{"compound": "B at the fcc Ir Σ5 (310)[001] symmetric tilt GB", "system": "site of lowest segregation energy, one solute atom per 0.94 nm²", "method": "r2SCAN", "distance between the boron solute and its closest iridium neighbor [angstrom]": 2.07, "net atomic charge of the B solute (Bader) [e]": 0.39, "B solute Voronoi volume [Å3]": 10.5}